Calculated properties

| Compound | Symmetry | Theory | Result | expt. |
|---|---|---|---|---|
| monoclinic C$_5$H$_4$CuNS | C2/c | r²SCAN+rVV10 shifted to the HSE06 gap | refractive index in the long-wavelength limit 2.06; electronic part of the relative permittivity (ε$_{el}$) 4.24; 589 nm refractive index 2.24; long-wavelength birefringence 0.182; Δn(589 nm) 0.309; Abbe number V$_d$ 5.1 | - |
| Cs$_2$Zn(SO$_4$)$_2$·6H$_2$O Tutton's salt | - | r²SCAN shifted to the HSE06 gap | refractive index in the long-wavelength limit 1.52; electronic part of the relative permittivity (ε$_{el}$) 2.32; 589 nm refractive index 1.53; long-wavelength birefringence 0.010; Δn(589 nm) 0.010; Abbe number V$_d$ 80 | refractive index 1.5048 (at 589 nm, middle principal value, 298 K), size of the birefringence 0.0071 (monoclinic Tutton's salt, single crystal, at 589 nm) |
| orthorhombic Cs$_2$Se$_5$ | P2$_1$2$_1$2$_1$ | r²SCAN+rVV10 shifted to the HSE06 gap | refractive index in the long-wavelength limit 2.35; electronic part of the relative permittivity (ε$_{el}$) 5.53; 589 nm refractive index 2.82; long-wavelength birefringence 0.147; Δn(589 nm) 0.129; photon energy hν at the 1 per micron onset of direct absorption 1.77 eV | - |
| monoclinic CeNi$_2$F$_8$ | C2/m | r²SCAN+U shifted to the HSE06 gap | refractive index in the long-wavelength limit 1.90; electronic part of the relative permittivity (ε$_{el}$) 3.62; 589 nm refractive index 2.10; long-wavelength birefringence 0.096; Δn(589 nm) 0.136; photon energy hν at the 1 per micron onset of direct absorption 2.22 eV | - |
| monoclinic Sr(H$_2$PO$_2$)$_2$ (strontium hypophosphite) | C2/c | r²SCAN+rVV10 shifted to the HSE06 gap | refractive index in the long-wavelength limit 1.63; electronic part of the relative permittivity (ε$_{el}$) 2.67; 589 nm refractive index 1.65; long-wavelength birefringence 0.007; Δn(589 nm) 0.007; Abbe number V$_d$ 58 | - |
| Ac2CdZrO6 | P21/c | r²SCAN shifted to the HSE06 gap | refractive index in the long-wavelength limit 2.04; electronic part of the relative permittivity (ε$_{el}$) 4.14; 589 nm refractive index 2.07; long-wavelength birefringence 0.025; Δn(589 nm) 0.027; Abbe number V$_d$ 41 | - |
| monoclinic AgGeNbO$_5$ | C2/c | r²SCAN shifted to the HSE06 gap | refractive index in the long-wavelength limit 2.07; electronic part of the relative permittivity (ε$_{el}$) 4.30; 589 nm refractive index 2.14; long-wavelength birefringence 0.103; Δn(589 nm) 0.128; Abbe number V$_d$ 21 | - |
| tetragonal GdBiOSe$_2$ | P4/nmm | r²SCAN+rVV10 shifted to the HSE06 gap | refractive index in the long-wavelength limit 3.84; electronic part of the relative permittivity (ε$_{el}$) 14.8; 589 nm refractive index 3.76; long-wavelength birefringence 1.245; Δn(589 nm) 0.717; photon energy hν at the 1 per micron onset of direct absorption 1.02 eV | - |
| cubic LaY$_3$O$_6$ | Ia$\bar{3}$ | r²SCAN shifted to the HSE06 gap | refractive index in the long-wavelength limit 1.91; electronic part of the relative permittivity (ε$_{el}$) 3.65; 589 nm refractive index 1.94; Abbe number V$_d$ 41; photon energy hν at the 1 per micron onset of direct absorption 5.59 eV; calculated energy difference ΔE (absorption onset minus band gap) 0.11 eV | - |
| monoclinic Bi$_2$Ti$_4$O$_{11}$ (bismuth tetratitanate) | C2/c | r²SCAN shifted to the HSE06 gap | refractive index in the long-wavelength limit 2.34; electronic part of the relative permittivity (ε$_{el}$) 5.46; 589 nm refractive index 2.43; long-wavelength birefringence 0.088; Δn(589 nm) 0.110; Abbe number V$_d$ 20 | - |
| NaPu(PO4)2 | C2/m, monoclinic | r²SCAN shifted to the HSE06 gap | refractive index in the long-wavelength limit 1.93; electronic part of the relative permittivity (ε$_{el}$) 3.73; 589 nm refractive index 2.22; long-wavelength birefringence 0.081; Δn(589 nm) 0.366; photon energy hν at the 1 per micron onset of direct absorption 2.04 eV | - |
| CH3N5OZn | Pbcm | r²SCAN+rVV10 shifted to the HSE06 gap | refractive index in the long-wavelength limit 1.73; electronic part of the relative permittivity (ε$_{el}$) 3.00; 589 nm refractive index 1.76; long-wavelength birefringence 0.274; Δn(589 nm) 0.295; Abbe number V$_d$ 39 | - |